DFT results

Compound & Space group & Theory & HSE06 adsorption energy of CO [eV] \\
\hline
ZrGeTe$_3$(0 0 1) & Pnma, no. 62 & the study of adsorption in HSE06 (starting from r²SCAN+rVV10's structures) & 0.10 \\